NbSiC2(11-20) surface (space group P63mc), 8.0 Å thin film; r²SCAN; work function 3.78 eV
YInGa2Al2N6 (space group Cm); SevenNet-0 (machine-learned potential); bulk modulus 148 GPa